Calculated properties

Pd5ZnSe (P4/mmm) / DFT (r2SCAN) / electrical resistivity at 300 K 29 μΩ·cm
Ga2NAs (R3m), at 12 GPa / DFT (r2SCAN) / electrical resistivity at 300 K 42 μΩ·cm
Ir2Si (Fm-3m) / DFT (PBEsol) / electrical resistivity at 300 K 7 μΩ·cm
rock-salt ZrN (Fm-3m), +1.5% uniaxial strain along [111] / DFT (PBEsol) / electrical resistivity at 300 K 12 μΩ·cm [expt.: unstrained ZrN (fcc, Fm-3m): resistivity 21 μΩ cm]